RPBE//r²SCAN+rVV10 predicts that the etch step (*Ge)2(*GeCl)GeCl + H2O(g) → (*Ge)2GeCl(OH) + *GeHCl (H2O breaking the Ge-Ge dimer bond) on Ge(100)-(2×1), with one Cl on each dimer atom (1.28 nm² cell) (remark: not checked against measurements) has an E_ads of the reactant (negative if bound) of 0.07 eV.
rev-vdW-DF2//r²SCAN+rVV10 gives the ligand transfer F* + HCl → Cl* + HF, which hands Cl to a top Ca atom (originally bonded to 7 F) on CaF2(111) (1.52 nm² cell) (remark: not checked against measurements) a reactant adsorption energy before reaction (negative means binding) of -0.33 eV, a reaction energy from the separated reactants to the separated products of -0.11 eV, a reaction energy with products still adsorbed, relative to the separated reactants of -0.49 eV and an energy change on desorption of the gaseous product of 0.37 eV.
ωB97M-V//r²SCAN+rVV10 predicts that the reaction O-H* + SiH2Cl2 → O-SiH2Cl* + HCl (first ligand exchange) on hydroxylated monoclinic ZrO₂(1̄11) with 4.5 bridging OH/nm² (A = 1.33 nm² per surface cell) (remark: not checked against measurements) has a reactant adsorption energy (negative if bound) of -1.90 eV and a reaction energy from separated reactants to separated products of -1.06 eV.
rev-vdW-DF2//r²SCAN+rVV10 gives the etch step (*N)2(*NH)SiF + CHF3(g) → (*N)2SiF2 + *NH(CHF2) (CHF3 breaking the Si-N back bond (to *NH)) on amorphous Si3N4 with 4.3 F and 4.3 NH per nm² (at the Si that starts bonded to F at 1.59, N at 1.69, N at 1.80 and N at 1.84 Å, whose 1.69 Å bond breaks, 1.16 nm² cell) (remark: not checked against measurements; one patch of a glass that a learned potential made; one site of one small amorphous model; the surface is metastable, as it has a lower form) an E_ads of the reactant (negative if bound) of -0.30 eV.
HSE06-D3(BJ)//r²SCAN+rVV10 with a ωB97M-V cluster correction gives the etch step (*NH)2(*O)SiF + H(g) → (*NH)2SiHF + *O• (H• breaking the Si-O back bond, from the Si side; NH in place of two of the site's O neighbours) on α-cristobalite SiO2(101) with 4.9 single silanols per nm² (1.63 nm² cell) (remark: not checked against measurements) an E_ads of the reactant (negative if bound) of -0.01 eV and a relative energy of the product (separated reactants = 0) of 2.19 eV.
ωB97M-V//r²SCAN+rVV10 gives the etch step Cl2(g) → Cl (on 1 Hf and 1 O) + Cl (on 2 Hf), with the surface's Hf-O formed, and Hf-O parted (Cl2 breaking its Cl-Cl bond) on HfO₂(001) (monoclinic phase, bare surface) (surface area of 1.06 nm² per cell) (remark: not checked against measurements; the surface is metastable, as it has a lower form) a reactant adsorption energy before reaction (negative means binding) of -0.50 eV and an energy of reaction, separated reactants to product of -1.87 eV.
ωB97M-V//r²SCAN+rVV10 gives the ligand transfer F* + B(CH3)3 → CH3* + BF(CH3)2, which hands CH3 to a top Zr atom (originally bonded to 6 F) on β-ZrF₄(100) slab (surface area of 1.54 nm² per cell) (remark: not checked against measurements) a reactant adsorption energy before reaction (negative means binding) of -0.34 eV, a reaction energy from the separated reactants to the separated products of 0.75 eV, a reaction energy with products still adsorbed, relative to the separated reactants of -0.11 eV and an energy change on desorption of the gaseous product of 0.87 eV.
r²SCAN+rVV10 gives the reaction O-H* + YCp3 → O-Y(C5H5)2* + CpH (first ligand exchange) on hydroxylated α-Al2O3(0001), with 15.3 bridging OH per nm² (1.37 nm² cell) (remark: not checked against measurements; a ligand has slipped in that state) an E_ads before reaction (negative = bound) of -1.02 eV.
RPBE//r²SCAN+rVV10 gives the etch step NF3(g) → 3 F (each on 1 Al) + N (on 1 Al and 1 N), with the surface's Al-N formed, and Al-N, Al-N and Al-N parted (NF3 breaking its N-F bond) on unpassivated AlN(101̄0) surface (simulation cell of 0.93 nm²) (remark: not checked against measurements; crowded by its periodic images) an E_ads of the reactant (negative if bound) of 0.09 eV and a relative energy of the product (separated reactants = 0) of -9.90 eV.
r²SCAN+rVV10 gives the reaction H2(g) + Cl* → H* + HCl(g) (exchange with a surface group; the molecule's H atom bonds to the surface group's Cl atom, and the rest of the molecule stays on the surface) at a surface In atom on otherwise bare InP(110) (H bonded to a neighbouring P, A = 1.47 nm² per cell) (remark: not checked against measurements; that state lies past the path's highest saddle) a reactant adsorption energy (negative if bound) of -0.14 eV.
HSE06-D3(BJ)//r²SCAN+rVV10 gives the reaction OH* + EtOH → OEt* + H2O (surface group's replacement) on hydroxylated rutile SnO₂(110) (4.7 terminal OH nm⁻², 4.7 bridging OH nm⁻²) (A = 1.29 nm² per surface cell) (remark: not checked against measurements; sensitive to the slab's thickness) a reactant adsorption energy (negative if bound) of -0.75 eV, a reaction energy from separated reactants to separated products of 0.03 eV, a reaction energy from separated reactants to separated products, best site found of -0.08 eV, an energy change from separated reactants to products still adsorbed on the surface of -0.56 eV and a ΔE_des of the gaseous product of 0.59 eV.
r²SCAN+rVV10 gives the etch step (*Si)3SiBr + HCl(g) → (*Si)2SiBrCl + *SiH (HCl breaking the Si-Si back bond) on (111)-oriented silicon in which every top surface atom carries one Br atom (simulation cell of 1.15 nm²) (remark: not checked against measurements) an E_ads of the reactant (negative if bound) of -0.19 eV and a relative energy of the product (separated reactants = 0) of 2.01 eV.
r²SCAN+rVV10 predicts that the etch step CHF3(g) → CHF2 (on 2 Zr) + F (on 1 Zr) (CHF3 breaking its C-F bond) on bare (100) facet of ZrN (surface area of 1.36 nm² per cell) (remark: not checked against measurements; its electronic state is in doubt) has a reactant adsorption energy before reaction (negative means binding) of -0.49 eV and an energy of reaction, separated reactants to product of -3.38 eV.
rev-vdW-DF2//r²SCAN+rVV10 gives the reaction H2S → SH* + H* (dissociative adsorption) on bare MgO(100) (1.41 nm² cell) (remark: not checked against measurements) a reactant adsorption energy (negative if bound) of -0.31 eV and a product energy referenced to the separated reactants of -0.47 eV.
rev-vdW-DF2//r²SCAN+rVV10 gives the reaction WF6 → WF5* + F* (dissociative adsorption) on bare Rh(111) surface (A = 0.99 nm² per surface cell) (remark: not checked against measurements; its electronic state is in doubt; r2SCAN+rVV10's magnetism here may be an artefact) a reactant adsorption energy (negative if bound) of -0.04 eV, a product energy referenced to the separated reactants of 0.20 eV and a reaction energy at the most stable site found, from separated reactants to product of -0.06 eV.
r²SCAN+rVV10 gives the ligand transfer F* + HBr → Br* + HF, which hands Br to a top Al atom (originally bonded to 4 F and 2 O) on amorphous AlOF (1.39 nm² cell) (remark: not checked against measurements; one site of one small amorphous model; the starting site has a lower form) a reactant adsorption energy before reaction (negative means binding) of -0.64 eV, a reaction energy from the separated reactants to the separated products of 0.36 eV, a reaction energy with products still adsorbed, relative to the separated reactants of 0.15 eV and an energy change on desorption of the gaseous product of 0.21 eV.
RPBE//r²SCAN+rVV10 predicts that the reaction Ti(NMe2)4 → Ti(NMe2)3* + NMe2* (dissociative adsorption) on uncovered InAs(110) surface (A = 1.57 nm² per surface cell) (remark: not checked against measurements) has a reactant adsorption energy (negative if bound) of 0.60 eV and a product energy referenced to the separated reactants of 1.12 eV.
RPBE//r²SCAN+rVV10 gives the etch step *GaCl + Cl2(g) → *GaCl-Cl + Cl (on 1 N), where Cl is shared with Ga (Cl2 splitting its Cl-Cl bond; once the site has reacted with 1 Cl2) on bare GaN(10-10) (0.99 nm² cell) (remark: not checked against measurements) a reactant adsorption energy before reaction (negative means binding) of -0.23 eV.
RPBE//r²SCAN+rVV10 gives the etch step *TiBr3 + HBr(g) → *TiBr3-Br + H (on 1 O), where Br is shared with Ti (HBr splitting its H-Br bond; once the site has reacted with 3 HBr) on adsorbate-free anatase TiO₂(001) (surface area of 1.28 nm² per cell) (remark: not checked against measurements; the surface is metastable, as it has a lower form) a reactant adsorption energy before reaction (negative means binding) of -0.08 eV.
ωB97M-V//r²SCAN+rVV10 gives the reaction O-H* + Ti(OiPr)4 → O-Ti(OiPr)3* + iPrOH (first ligand exchange) on hydroxylated w-ZnO(101̄0) (3.0 terminal OH, 3.0 bridging OH and 3.0 H₂O per nm²) (A = 1.34 nm² per surface cell) (remark: not checked against measurements) a reactant adsorption energy (negative if bound) of -1.61 eV, a reaction energy from separated reactants to separated products of -0.01 eV, a reaction energy from separated reactants to separated products, best site found of -0.93 eV, an energy change from separated reactants to products still adsorbed on the surface of -1.32 eV and a ΔE_des of the gaseous product of 1.31 eV.
HSE06-D3(BJ)//r²SCAN+rVV10 gives the reaction SiH2(g) → SiH2* (addition to dangling bonds; the Si atom bridges the two sites) at two neighbouring top atoms (bare C and bare C) on otherwise H-covered diamond(111) (0.88 nm² cell) (remark: not checked against measurements; a structure isn't fully relaxed; its electronic state is in doubt; one of the step's bonds has already formed) a reactant adsorption energy (negative if bound) of -2.95 eV.
ωB97M-V//r²SCAN+rVV10 predicts that the reaction O-H* + ZrCl4 → O-ZrCl3* + HCl (first ligand exchange) on hydroxylated hexagonal La2O3(0001), with 10.0 OH per nm² (1.20 nm² cell) (remark: not checked against measurements; a more strongly bound state lies off this path; other bonds change too) has a reactant adsorption energy (negative if bound) of -3.92 eV.
ωB97M-V//r²SCAN+rVV10 gives the ligand transfer F* + BCl3 → Cl* + BFCl2, which hands Cl to a top Li atom (originally bonded to 5 F) on LiF(100) surface (surface area of 1.18 nm² per cell) (remark: not checked against measurements) a reactant adsorption energy before reaction (negative means binding) of -0.82 eV, a reaction energy from the separated reactants to the separated products of -0.36 eV, a reaction energy with products still adsorbed, relative to the separated reactants of -0.66 eV and an energy change on desorption of the gaseous product of 0.30 eV.
RPBE//r²SCAN+rVV10 predicts that the reaction H2(g) + Cl* → H* + HCl(g) (exchange with a surface group; the molecule's H atom bonds to the surface group's Cl atom, and the rest of the molecule stays on the surface) at a surface In atom on otherwise bare InN(112̄0) (H bonded to a neighbouring N, A = 1.40 nm² per cell) (remark: not checked against measurements) has a reactant adsorption energy (negative if bound) of 0.04 eV and a reaction energy from separated reactants to separated products of 1.03 eV.